{"compound": "AgAuScY", "space_group": "F-43m", "method": "LDA", "mean atomic volume [A^3/atom]": 20.2}
{"compound": "Cd2O4Rb2Sr", "space_group": "C2/m", "method": "GGA-PBEsol", "B_0 [GPa]": 47}
{"compound": "1T-HfSe2", "system": "-1% uniaxial strain along [0001]", "method": "rev-vdW-DF2", "remark": "without LO-TO splitting", "highest Γ-point phonon frequency [cm⁻¹]": 215}
{"compound": "B3InP2Sb2", "space_group": "Cmm2", "method": "GGA-PBEsol", "E_f [eV atom⁻¹]": 0.33}
{"compound": "Nb2Tl", "space_group": "I4/mmm", "method": "HSE06", "density of electronic states g(E) within roughly 0.2 eV on either side of the Fermi level [states/eV per atom]": 0.486, "average electron speed at the Fermi level [10⁵ m/s]": 5.413}
{"compound": "AsCuLi2", "space_group": "F-43m", "method": "BLYP", "remark": "doubtful: the gap is so narrow that the bands may be crossed or inverted", "theoretical electronic band gap [eV]": 0.04}
{"compound": "MgMoTi2", "space_group": "P4/mmm", "method": "WC", "mean atomic volume [A^3/atom]": 17.3}
{"compound": "InGaAsSb", "space_group": "Pmm2", "method": "r²SCAN", "a-axis length [Å]": 4.310, "length of lattice vector b [Å]": 4.333, "cell parameter along the c axis [Å]": 12.29, "ρ [g cm⁻³]": 5.518, "mean distance to the closest neighbouring atom [Å]": 2.622}
{"compound": "BeZnS2", "space_group": "I-42d", "method": "SevenNet-l3i5 (machine-learned potential)", "mean atomic volume [A^3/atom]": 17.1}
{"compound": "Zr2TaN3", "space_group": "Immm", "method": "MACE-MPA-0 (machine-learned potential)", "lowest optical-branch frequency at the BZ center (negative for an imaginary mode) [cm⁻¹]": -39.47}
{"compound": "anatase TiO2", "space_group": "I41/amd", "method": "PET-OMAD-S (machine-learned potential)", "isotropic shear modulus μ (Hill approximation) [GPa]": 54.34, "VRH-averaged elastic modulus E [GPa]": 148.9, "elastic constant C11 [GPa]": 359.7, "elastic constant C12 [GPa]": 143.6, "elastic constant C13 [GPa]": 148.4, "elastic constant C33 [GPa]": 197.3, "measured": "TiO2 (phase not stated): shear modulus 111 GPa, Young's modulus 280 GPa (typical, dense ceramic)"}
{"compound": "Nb2Ru", "space_group": "P-3m1", "system": "on the lattice of Hf2Ru", "method": "r²SCAN", "density of electronic states g(E) within roughly 0.2 eV on either side of the Fermi level [states/eV per atom]": 0.451}
{"compound": "Cd5S2Te3", "space_group": "I-4m2", "method": "HSE06", "theoretical smallest direct gap [eV]": 1.404, "m_h* (harmonic average over directions) [mₑ]": 0.287}
{"compound": "B5N4Sb", "space_group": "I-4m2", "method": "r²SCAN", "ρ [g cm⁻³]": 4.680, "mean distance to the closest neighbouring atom [Å]": 1.676, "a-axis length [Å]": 2.610, "cell parameter along the c axis [Å]": 24.15, "⟨d⟩ from the Sb site to its 4 NNs [Å]": 2.610}
{"compound": "GaIn4P4Sb", "space_group": "Imm2", "system": "at 1.5 GPa", "method": "GGA-PBEsol", "theoretical smallest direct gap [eV]": 0.152}
{"compound": "ceria (CeO2)", "space_group": "Fm-3m", "system": "+0.5% biaxial strain in the (111) plane", "method": "r²SCAN", "total energy per atom referenced to zero strain [meV atom⁻¹]": 0.350, "average in-plane stress (tensile positive) [GPa]": 1.178}